First-principles data

Task: estimate the PBEsol on r²SCAN+rVV10 geometries result for a (111) superlattice of perovskite CaTiO3 and CaZrO3 (3 and 1 cation planes in turn, stress-free, space group P21/c, pseudocubic axes a ≤ b ≤ c) (remark: not checked against measurements).
Answer: a-axis Born effective charge averaged over the Ca atoms 2.40 e, average Z*bb(Ca) 2.44 e, average Born effective charge of Ca along the c axis 2.44 e, a-axis Born effective charge averaged over the Ti atoms 6.75 e, average Z*bb(Ti) 6.67 e and average Born effective charge of Ti along the c axis 6.67 e